Simulation summary

| formula | space group | case | method | remark | result |
|---|---|---|---|---|---|
| clean RuAl(110) | - | N atom (bonded to 3 C and Al) of intact adsorbed AlH3(NMe3), adsorbed at an areal density of 1.00/nm² | RPBE ΔSCF on r2SCAN+rVV10 geometries | not checked against measurements; partly dissociated, with a bond stretched by over 18%; the hole is probably overscreened in this small cell | core-level N 1s binding-energy shift (relative to N bonded to 3 C and Al in gaseous AlH3(NMe3), after adding the adsorbate-free surface's work function) -0.86 eV |
| clean Mo(110) | - | N atom (bonded to 2 C, and to Mo of the surface) of intact adsorbed 1,2,4-triazole, adsorbed at an areal density of 0.89/nm² | r2SCAN ΔSCF on r2SCAN+rVV10 geometries | not checked against measurements | core-level N 1s binding-energy shift (relative to N bonded to 2 C in gaseous triazole, after adding the adsorbate-free surface's work function) -2.18 eV; initial-state part of the N 1s shift (relative to N bonded to 2 C in gaseous triazole, after adding the adsorbate-free surface's work function) 1.46 eV; final-state (screening) part of the N 1s shift (relative to N bonded to 2 C in gaseous triazole, after adding the adsorbate-free surface's work function) -3.64 eV |
| Si0.5Ge0.5(100)-(2×1), with one H on each dimer atom | - | N atom (in F2N; bonded to 2 F, and to Ge of the surface) of reacted NF3 (split into F2N (on Ge) and F (on Si)), coverage 0.82 per nm² | r2SCAN ΔSCF on r2SCAN+rVV10 geometries | not checked against measurements; one random arrangement of the alloy; other products may be lower; less sure, as electrons probably drifted into a level that the hole pulls down | nitrogen 1s core-electron binding energy shift (ΔCEBE) from N bonded to 3 F in gaseous NF3 -7.82 eV; N 1s BE shift due to final-state effects, referenced to N with 3 bonded F neighbors in NF3 vapor -3.55 eV |
| nitrided SiO2/4H-SiC(11-20) | - | N atom (bonded to 1 H at 1.01 Å and 2 Si at 1.73 to 1.75 Å; bonded to the added H; 0.7 Å into the 4H-SiC from the interface) at a Si vacancy with added 4 H (charge 0; 1.9 Å into the 4H-SiC from the interface) in a stack | PBEsol ΔSCF on HSE06 geometries | atoms' shifts narrowly missed their lab check; one small model of the interface | N 1s core-level shift relative to the same atom in the defect-free structure 0.47 eV; N 1s binding-energy shift excluding final-state screening, vs. the same atom with no defect -0.01 eV; contribution of final-state screening to the nitrogen 1s XPS shift compared with the same atom without the defect 0.48 eV |
| wurtzite GaN | P63mc | Al on Ga's site next to interstitial F, charge -1, atom: N with 3 Ga at 1.91 to 2.01 Å, 1 Al at 1.96 Å and 1 F at 2.36 Å, 2.0 Å from the defect | HSE06 ΔSCF on r2SCAN geometries | such values missed their lab check | N 1s core-level binding energy shift from the defect-free crystal -0.90 eV |
| Ru(0001) with one fcc-bound H atom per top-layer Ru atom | - | N atom (bonded to O, and to 3 Ru of the surface) of intact adsorbed NO, adsorbed at an areal density of 0.99/nm² | r2SCAN ΔSCF on r2SCAN+rVV10 geometries | not checked against measurements; a bond of the surface opens | N 1s CLS relative to N coordinated to 3 H in an isolated NH3 molecule, with the pre-adsorption surface work function added -0.61 eV; nitrogen 1s chemical shift (initial-state part, relative to nitrogen bonded to 3 H in NH3 vapour, after adding the work function of the surface without adsorbates) 5.01 eV; core-hole relaxation component of the nitrogen 1s binding energy shift relative to N bonded to 3 H in an isolated NH3 molecule, vacuum-aligned by adding the work function of the adsorbate-free slab -5.62 eV |
| α-cristobalite SiO2(101) with 4.9 single silanols per nm² | - | N atom (in C9H23HfN2O; bonded to 2 C and Hf; one of 2 alike) of the adsorbed product of the step O-Hf(NEtMe)3* + iPrOH → O-Hf(NEtMe)2(OiPr)* + HNEtMe (earlier: Hf(NEtMe)4 binds at O-H and loses NEtMe as HNEtMe), coverage 0.61 per nm² | r2SCAN ΔSCF on r2SCAN+rVV10 geometries | not checked against measurements; the product may have lower forms | nitrogen 1s core-level shift (CLS) from the N site with 2 C and one Hf as nearest neighbours in an isolated Hf(NEtMe)4 molecule -0.12 eV; N 1s BE shift due to initial-state effects, relative to N coordinated by 2 C and Hf in gas-phase TEMAH 0.34 eV; final-state contribution to the N 1s core-level shift relative to N bonded to 2 C and Hf in gas-phase Hf(NEtMe)4 -0.46 eV |
| hydroxyl-covered monoclinic HfO2(-111) with OH densities of 2.3 nm⁻² (terminal) and 2.3 nm⁻² (bridging) | - | N atom (bonded to 2 H and C, and to Hf of the surface; donating an H bond to O) of intact adsorbed BuNH2, adsorbed at an areal density of 0.76/nm² | r2SCAN ΔSCF on r2SCAN+rVV10 geometries | not checked against measurements | core-level N 1s binding-energy shift (relative to N bonded to 2 H and C in gaseous BuNH2) -0.20 eV; initial-state part of the N 1s shift (relative to N bonded to 2 H and C in gaseous BuNH2) 1.49 eV; final-state (screening) part of the N 1s shift (relative to N bonded to 2 H and C in gaseous BuNH2) -1.69 eV |
| clean C54-TiSi2(001) slab | - | N atom (bonded to H, C and N, and to Ti of the surface) of intact adsorbed benzotriazole, adsorbed at an areal density of 0.64/nm² | RPBE ΔSCF on r2SCAN+rVV10 geometries | not checked against measurements; the thin slab distorts; the surface is metastable, as it has a lower form | core-level N 1s binding-energy shift (relative to N bonded to H, C and N in gaseous benzotriazole, after adding the adsorbate-free surface's work function) -2.48 eV |
| clean W(110) | - | N atom (bonded to 4 W of the surface) of adsorbed atomic N, adsorbed at an areal density of 0.88/nm² | PBEsol ΔSCF on r2SCAN+rVV10 geometries | not checked against measurements | N 1s CLS relative to N coordinated to 3 H in an isolated NH3 molecule, with the pre-adsorption surface work function added -3.61 eV |
| clean NiAl(110) | - | N atom (bonded to 2 C and Ti; one of 2 alike) of intact adsorbed Ti(NMe2)4, adsorbed at an areal density of 1.08/nm² | RPBE ΔSCF on r2SCAN+rVV10 geometries | not checked against measurements; the hole is probably overscreened in this small cell | N 1s core-electron binding energy shift (ΔCEBE) referenced to N attached to 2 C and one Ti in gaseous Ti(N(CH3)2)4 after addition of the work function of the surface without adsorbates 0.07 eV |
| SiO2 film on Si3N4 | - | N atom (bonded to 3 Si at 1.68 to 1.76 Å; 3.8 Å from the defect's centre; 3.7 Å into the amorphous Si3N4 from the interface) at a Si dangling bond (backed by two N and one O) (charge -1; 0.2 Å into the amorphous Si3N4 from the interface) in a stack | PBEsol ΔSCF on HSE06 geometries | atoms' shifts narrowly missed their lab check; one small model of the interface | core-level shift (CLS) of N 1s from its mean binding energy inside the pristine (defect-free) amorphous Si3N4 -0.47 eV; initial-state part of ΔE_B(N 1s) w.r.t. the mean E_B of interior sites in amorphous Si3N4 with the defect absent -0.60 eV; final-state contribution to the N 1s core-level shift relative to the mean line inside defect-free amorphous Si3N4 0.13 eV |